- arsenic replacing one titanium atom 2.8 Å below the C54 TiSi$_2$(131) surface terminated by silicon and titanium, a < b < c setting, As relaxes off-site: BEEF-vdW on rescaled rev-vdW-DF2 geometries (remark: the same calculation in rev-vdW-DF2 missed its lab check on pure metals; metastable, as a structure with a displaced host atom lies lower) substitutional impurity formation energy (μ_As set by gaseous AsH$_3$ minus 3/2 H$_2$, μ_Ti by bulk solid Ti) 3.42 eV, segregation energy ΔE$_{seg}$ referenced to a like site 4.6 Å beneath the surface (negative values favour this site) 0.02 eV
- AlOs (Pm$\bar{3}$m, No. 221), Al-rich by 0.2 at.%: RPBE + transition-state theory with r2SCAN vibrations (remark: the same calculation in r2SCAN missed its lab check on diffusion in compounds; uses lower magnetic states in which it wasn't relaxed; a lower path may exist) E$_a$(D$_f$.u., 300 °C) for net transport of whole formula units, non-tracer 3.55 eV, lg(D/(cm²/s)) for net, non-tracer transport of entire formula units, T = 100 °C -51.9, lg(D/(cm²/s)) for net, non-tracer transport of entire formula units, T = 300 °C -35.2, lg(D/(cm²/s)) for net, non-tracer transport of entire formula units, T = 400 °C -30.5
- Mo(PF$_2$)$_2$(PF$_3$)$_2$* dissociation into Mo(PF$_2$)(PF$_3$)$_2$* and PF$_2$* on Mo(110): rev-vdW-DF2 (remark: an earlier saddle may be higher) Mo–F distance in the transition state, breaking bond 2.89 Å, transition-state imaginary-mode wavenumber with immobile slab atoms, sign dropped 43 cm⁻¹, transition-state net Bader charge of the adsorbate -1.36 e, ZPE correction to E$_a$,fwd -0.02 eV
- Si(001) surface with a 2×1 surface unit cell and H termination, reaction GaCl3(g) + H* → GaCl2* + HCl(g) (exchange with a surface group; the two bonds swap partners) at a surface Si atom, periodic surface cell, 2.36 nm²: HSE06-D3(BJ)//r2SCAN+rVV10 (remark: not checked against measurements) E$_{ads}$ of the unreacted molecule (negative = bound) -0.80 eV, overall reaction energy, from separated reactants to separated products -0.01 eV, ΔE$_{rxn}$ from the separated reactants to the adsorbed products, prior to desorption -0.41 eV, desorption energy E$_{des}$ (gaseous product) 0.39 eV